When beta-silicon nitride in P63/m is calculated with DFT-PBEsol, the lattice constant a is 7.626 Å and the lattice constant c is 2.910 Å. In the lab, Si3N4 (P63/m) shows a = 7.608, c = 2.911 Å (β (hP14)). We ran DFT-PBEsol on a K-on-Cs substitution in CsMn2P2 in I4/mmm (1 in 5) and found that its lattice constant a is 3.746 Å, its lattice constant c is 14.28 Å, its mean distance from the doped site to its 20 nearest neighbours is 3.771 Å and its change in volume per atom is -1.535 %.